Computed values

the elementary step *NH₃ + *I → *NH₂ + *HI on the Si-terminated (011) surface of IrSi (b < a < c setting) was studied in harmonic transition-state theory on RPBE//rev-vdW-DF2, where its log10 of the forward rate constant in s⁻¹ (200 °C, per site at unit coverages) equals -3.2, its log10 of the forward rate constant in s⁻¹ (300 °C, per site at unit coverages) equals -0.3, its log10 of the forward rate constant in s⁻¹ (400 °C, per site at unit coverages) equals 1.7 and its log10 of the backward rate constant in s⁻¹ (300 °C, per site at unit coverages) equals 10.3. Within harmonic transition-state theory on RPBE//rev-vdW-DF2, the reaction NH* → H* + N* on Al-terminated γ-TiAl(110) is found to have a log10 of the forward rate constant in s⁻¹ (200 °C) of 4.3, a log10 of the forward rate constant in s⁻¹ (300 °C) of 5.9, a log10 of the forward rate constant in s⁻¹ (400 °C) of 7.0 and a log10 of the backward rate constant in s⁻¹ (300 °C, per site at unit coverages) of -0.1.